First-principles data

At the HSE level, O vacancy decorated with 2 F atoms near the (001) interface of monoclinic HfO₂ on amorphous SiO₂ (z = 0.6 Å into amorphous SiO₂, with z = 0 at interface 1) (remark: one site in one model; shallow levels aren't counted) shows a thermodynamically stable charge state at EF = E_VBM of monoclinic HfO₂ of 2 e and a stable charge state at EF = E_CBM of monoclinic HfO₂ of -2 e.